1. a-In–Ga–Zn–O with cation ratio In:Ga:Zn = 1:3:2, O atom (bonded to 1 In, 1 Ga and 1 Zn; 3.00 Å from the defect) at an O vacancy holding one H (charge +1; as H on metal; the missing O was bonded to 2 In and 1 Ga; nearest metals Ga at 1.8 Å, In at 2.1 Å, In at 2.2 Å, Ga at 3.1 Å and Ga at 3.2 Å): r2SCAN (remark: not checked against measurements; a learned potential made the glass; without the cell's charged background, about 0.2 eV higher per unit of positive charge; with the core hole its sign may differ) O 1s XPS binding energy shift (initial-state approximation) referenced to the mean of all O sites in the defect-free film -0.13 eV, initial-state O 1s core-level shift (CLS) from the same atom's binding energy in the pristine structure 0.24 eV
2. interstitial H near the interface of amorphous Al2O3 on amorphous SiO2, 5.1 Å into the amorphous SiO2 from interface 1, bonded to 1 O at charge +1, bonded to 1 Si at charge -1: r2SCAN (remark: one site in one model; its depth differs with its charge; the same calculation in HSE06 missed its lab check) effective correlation energy U for defect charge q = 0 -2.51 eV